Calculated properties

Q: What does r2SCAN meta-GGA give for RbCuZrS3(100) surface [#62]?
A: The surface energy σ is 0.33 J/m^2.

Task: estimate the r2SCAN meta-GGA result for a H_i center in Mo19FeSi40 [#21].
Answer: binding energy Eb of one inserted H atom -1.45 eV, ΔV on adding one H atom 4.2 Å^3 and change in the cell's net magnetic moment due to a single hydrogen interstitial 0.87 μB

Experimentally, SiO2 (cristobalite) has a cohesive energy of 1845 kJ/mol. Experimentally, SiO2 (phase not stated) has a density of 2.66 g/cm³ (specific gravity).
Q: What does r²SCAN+rVV10 give for SiO2 [#12]?
A: The ρ is 2.42 g/cm3 and the atomisation energy per atom is 6.52 eV per atom.

Q: What does r²SCAN+rVV10 give for wurtzite-derived Zn3WN4?
A: The ρ is 7.50 g/cm3, the decomposition energy (negative if stable) is -172 meV/atom and the atomisation energy per atom is 4.53 eV per atom.

Q: What does r²SCAN+rVV10 give for Na2Ni3Ge4 [#164]?
A: The E_form is -0.09 eV per atom.

Task: estimate the r2SCAN meta-GGA result for Y4Pt9Al24(010) surface [#38].
Answer: surface energy σ 1.62 J/m^2

Q: What does r2SCAN meta-GGA give for Ba31O30(OH)Br [#1]?
A: The αV/3 at room temperature (r2SCAN, full QHA) is 16.8 ppm/K and the degree of cancellation of the positive thermal expansivity contribution by negative-γ phonon modes at room temperature (r2SCAN meta-GGA) is 0.00 %.

Task: estimate the r²SCAN+rVV10 result for BaHf2SnS6 [#26].
Answer: ρ 5.63 g/cm3, decomposition energy (negative if stable) 12 meV/atom and atomisation energy per atom 5.47 eV per atom

Q: What does r²SCAN+rVV10 give for CoTe3 [P21/c]?
A: The E_form is -0.10 eV per atom.

Q: What does r²SCAN+rVV10 give for BeZnAsI(010) surface [#33] (against: water)?
A: The semilocal ionisation potential IP = E_vac − EV is 5.62 eV and the semilocal EA is 3.05 eV.

Q: What does r²SCAN+rVV10 give for In [Pmmm]?
A: The E_form is 0.03 eV per atom.

Q: What does r2SCAN meta-GGA give for YPtIn [#189]?
A: The net magnetic moment μ is 0.00 μB per atom.